Simulation summary

SevenNet-l3i5 (machine-learned potential) gives a neutral S-site vacancy in rhombohedral Sc2TeS in R3m (pure-element reservoirs, 28-atom supercell) a formation energy of 4.30 eV. DFT (PBEsol) gives Ag2Al2TeSe3 in Fmm2 a B_0 of 57 GPa. DFT (PBEsol) predicts that rhombohedral Rb4KH5(11-20) surface in R-3m (6.2-Å-thick slab) has an ionization potential of 3.13 eV. DFT (PBEsol) predicts that pseudolyonsite (copper(II) orthovanadate) (remark: not the ground state; doubtful: the moment doesn't fit the electron count, so bands are partly filled on this k-mesh) has a N(E) within ~0.4 eV of E_F of 0.276 states/eV per atom, a DOS spin polarization near E_F of -24.56 % and a largest single-site spin moment (m_max) of 0.551 μB.